Task: estimate the TASK on r2SCAN geometries result for In2O3 (Ia-3) with Ti on 3.12% of the In sites (9.5×10²⁰ cm⁻³) (periodic array of neutral dopants, site beside 6 O, at the undoped r2SCAN lattice, site symmetry 2, no spin-orbit coupling) (remark: the same calculation in HSE06 missed its lab check; another form is close in energy, and other methods may prefer it).
Answer: calculated Δ(EC − EV) of the pristine host with the same density n of jellium-compensated electrons -0.053 eV, increase in the optical gap ΔEg,opt (undoped host, equal electron density in jellium) 1.084 eV, m*e,opt of the undoped host at matched carrier density with jellium compensation 0.395 m0 and unscreened plasma energy ħω_p of the undoped host at the same electron density in jellium 1.83 eV

Task: estimate the GGA-PBEsol result for ZnInGaO4 (R3m) (ordered model, (1 Ga + 3 Zn)-coordinated O site).
Answer: shortest O–Ga interatomic distance 1.97 Å, radial force constant of the shortest O–Ga pair 4.8 eV/Å², distance between O and its 3 nearest Zn neighbours 2.00 Å and stretching force constant between oxygen and each of its 3 nearest zinc atoms 4.7 eV/Å²

Task: estimate the ωB97X-D3(BJ) result for gaseous IrH2Cl3 (remark: a species has a lower, rearranged form).
Answer: total dipole moment 1.68 D

Q: What does transition-state theory on ωB97M-V//r2SCAN+rVV10 give for the reaction C6H5S* + H* → PhSH at a full inhibitor layer of benzenethiol (bound by PhSH + OH* → C6H5S* + H2O; 2.7 per nm²) on a-Al2O3 (7.2 OH/nm²) (A = 1.11 nm² per cell) (remark: r2SCAN+rVV10 missed its lab check on layers' densities and losses; one patch of a glass that a learned potential made; other bonds change too; the loss may only thin the layer; the reference surface relaxed to a lower form; the slab has a lower form)?
A: The log₁₀ of the net reaction rate per surface site (s⁻¹) at 150 °C, side reactions ignored is 8.3, the log₁₀ of the net reaction rate per surface site (s⁻¹) at 250 °C, side reactions ignored is 9.8, the log₁₀ of the net reaction rate per surface site (s⁻¹) at 350 °C, side reactions ignored is 10.5 and the log₁₀ of the net reaction rate per surface site (s⁻¹) at 450 °C, side reactions ignored is 10.9.